DFT results

harmonic transition-state theory on rev-vdW-DF2 gives the (CH3)3CN-elimination step of adsorbed Mo((CH3)3CN)2(N(CH3)2)2 on Mo(110) at an Si areal density of 11.4 nm⁻², yielding Mo((CH3)3CN)(N(CH3)2)2* and (CH3)3CN* (1.75 nm² cell) (remark: this method missed its lab check on clean surfaces' barriers; the surface itself rearranges; may be too fast, as any rise to the separated fragments isn't counted) a log10(k1/s⁻¹), forward step, T = 200 °C of 4.2, a log10(k1/s⁻¹), forward step, T = 300 °C of 5.8, a log10(k1/s⁻¹), forward step, T = 400 °C of 6.9 and a log₁₀ of the surface reaction probability per collision from the gas phase at 300 °C of 0.0.
harmonic transition-state theory on optB88-vdW//rev-vdW-DF2 gives the reaction Al(N(CH3)2)3* → Al(N(CH3)2)2* + N(CH3)2* on Al-terminated RuAl(100) precovered with 1.9 (EtCp) per nm² (1.61 nm² cell) (remark: the same calculation in rev-vdW-DF2 missed its lab check on clean surfaces' barriers; the layer rearranges into a higher form than its reference, and a lower one may exist; the layer has a lower arrangement that the search missed; the search may have missed a lower arrangement of the layer; may be too fast, as any rise to the separated fragments isn't counted) a log10(k1/s⁻¹), forward step, T = 200 °C of 4.7, a log10(k1/s⁻¹), forward step, T = 300 °C of 6.2 and a log10(k1/s⁻¹), forward step, T = 400 °C of 7.3.
harmonic transition-state theory on rev-vdW-DF2 predicts that the surface reaction NH3_ads → NH2_ads + H_ads on Ir(111) with 2.9 × 10¹⁴ cm⁻² of preadsorbed CH2CHCH2 (1.03 nm² cell) (remark: this method missed its lab check on clean surfaces' barriers) has a log10(k1/s⁻¹), forward step, T = 200 °C of 2.5, a log10(k1/s⁻¹), forward step, T = 300 °C of 4.3, a log10(k1/s⁻¹), forward step, T = 400 °C of 5.5, a 300 °C reverse rate constant per site at unit coverages, log10(k/s⁻¹) of 4.6 and a log10 of the probability of reaction per impinging gas molecule at 300 °C, provided the layer does not block it of -5.2.
harmonic transition-state theory on optB88-vdW//rev-vdW-DF2 gives Cu(hfac)(cod)* → Cu(cyclo[CCH2CH2CHCHCH2CH2CH])(hfac)* + H* on the Al-terminated θ-CuAl2(001) surface with 1.6 CH3CH(CH2)CH3 nm⁻² preadsorbed (1.83 nm² cell, cod: 1,5-cyclooctadiene, hfac: hexafluoroacetylacetonate) (remark: the same calculation in rev-vdW-DF2 missed its lab check on clean surfaces' barriers; the surface itself rearranges; an adsorbed state may be short-lived; it may split as it lands; the layer has a lower arrangement that the search missed; the barrier may be too high, as the path starts above the reactants' lowest state; the barrier may be too low, as DFT didn't follow the whole path; may be too fast, as any rise to the separated fragments isn't counted) a log10(k1/s⁻¹), forward step, T = 200 °C of 2.9, a log10(k1/s⁻¹), forward step, T = 300 °C of 4.6 and a log10(k1/s⁻¹), forward step, T = 400 °C of 5.8.
harmonic transition-state theory on r²SCAN+rVV10//rev-vdW-DF2 gives the reaction MoH2Cp2* → MoH2(Cp)* + (Cp)* on Si-terminated tetragonal MoSi2(112) precovered with 7.3 H per nm² (1.65 nm² cell) (remark: the same calculation in rev-vdW-DF2 missed its lab check on clean surfaces' barriers; the surface itself rearranges; the layer rearranges into a higher form than its reference, and a lower one may exist; DFT didn't follow the whole path; may be too fast, as any rise to the separated fragments isn't counted) a log10(k1/s⁻¹), forward step, T = 200 °C of -11.3, a log10(k1/s⁻¹), forward step, T = 300 °C of -7.2, a log10(k1/s⁻¹), forward step, T = 400 °C of -4.3 and a log10 of the probability of reaction per impinging gas molecule at 300 °C, provided the layer does not block it of -11.3.
harmonic transition-state theory on optB88-vdW//rev-vdW-DF2 gives the rearrangement of Hf(NH3)I2* into Hf(NH2)(HI)I* on the Hf/N termination of HfN(100) (remark: the same calculation in rev-vdW-DF2 missed its lab check on barriers; only an estimate, as no saddle converged) a log10(k1/s⁻¹), forward step, T = 200 °C of -1.5, a log10(k1/s⁻¹), forward step, T = 300 °C of 1.0, a log10(k1/s⁻¹), forward step, T = 400 °C of 2.8 and a log10 of the reverse rate constant in s⁻¹ at 300 °C of 11.1.
harmonic transition-state theory on optB88-vdW//rev-vdW-DF2 predicts that the reaction Co(iPr-amd)2* → Co(CH3CH(CH3)NC(CH3)NC(CH3)CH3)(iPr-amd)* + H* on Co/Si-terminated CoSi(100) precovered with 5.1 Cl per nm² (1.56 nm² cell, iPr-amd: N,N'-diisopropylacetamidinate) (remark: the same calculation in rev-vdW-DF2 missed its lab check on clean surfaces' barriers; includes a transfer of charge that depends on the cell, and is probably overstated; may be too fast, as any rise to the separated fragments isn't counted) has a log10(k1/s⁻¹), forward step, T = 200 °C of 2.7, a log10(k1/s⁻¹), forward step, T = 300 °C of 4.2 and a log10(k1/s⁻¹), forward step, T = 400 °C of 5.3.
harmonic transition-state theory on optB88-vdW//rev-vdW-DF2 gives the reaction RhCl(PF3)2* + BH2* → Rh(PF3)2* + BH2Cl* on Rh(211) (remark: the same calculation in rev-vdW-DF2 missed its lab check on barriers; a bond is so stretched that an adsorbate may be little more than its pieces; the barrier may be far too high, as the path may not begin at the reactant's lowest pose; the path may not begin at the reactant's pose; no saddle, as the path falls straight to the products) a log10 of the site-normalized forward rate constant in s⁻¹ at unit coverages, 200 °C of 3.7, a log10 of the site-normalized forward rate constant in s⁻¹ at unit coverages, 300 °C of 5.2 and a log10 of the site-normalized forward rate constant in s⁻¹ at unit coverages, 400 °C of 6.2.
harmonic transition-state theory on rev-vdW-DF2 predicts that AlClF* → AlF* + Cl* on the Al-terminated Ni2Al3(10-11) surface (remark: this method missed its lab check on barriers) has a log10(k1/s⁻¹), forward step, T = 200 °C of 10.1, a log10(k1/s⁻¹), forward step, T = 300 °C of 10.6, a log10(k1/s⁻¹), forward step, T = 400 °C of 10.9 and a 300 °C reverse rate constant per site at unit coverages, log10(k/s⁻¹) of 6.6.
harmonic transition-state theory on r²SCAN+rVV10//rev-vdW-DF2 predicts that the reaction Al(CH3)ClI* → Al(CH3)Cl* + I* on Al/Cu-terminated η2-CuAl(001) (axes b < c < a) (remark: the same calculation in rev-vdW-DF2 missed its lab check on barriers) has a log10(k1/s⁻¹), forward step, T = 200 °C of 7.1, a log10(k1/s⁻¹), forward step, T = 300 °C of 8.1, a log10(k1/s⁻¹), forward step, T = 400 °C of 8.8, a 300 °C reverse rate constant per site at unit coverages, log10(k/s⁻¹) of 9.6 and a log₁₀ of the surface reaction probability per collision from the gas phase at 300 °C of 0.0.
harmonic transition-state theory on rev-vdW-DF2 gives the reaction Ni(CH2CHCH2)(Cp)* → Ni(CH2CHCH2)* + (Cp)* on Al-terminated NiAl(100) (remark: this method missed its lab check on barriers) a log10(k1/s⁻¹), forward step, T = 200 °C of 10.4, a log10(k1/s⁻¹), forward step, T = 300 °C of 10.9, a log10(k1/s⁻¹), forward step, T = 400 °C of 11.2, a 300 °C reverse rate constant per site at unit coverages, log10(k/s⁻¹) of 0.8 and a log₁₀ of the surface reaction probability per collision from the gas phase at 300 °C of 0.0.
harmonic transition-state theory on RPBE//rev-vdW-DF2 predicts that dissociation of adsorbed CHNH into adsorbed CH and NH on the Al-terminated (110) surface of D0₂₃ ZrAl3 has a log10(k1/s⁻¹), forward step, T = 200 °C of 5.4, a log10(k1/s⁻¹), forward step, T = 300 °C of 6.8, a log10(k1/s⁻¹), forward step, T = 400 °C of 7.8 and a 300 °C reverse rate constant per site at unit coverages, log10(k/s⁻¹) of -2.1.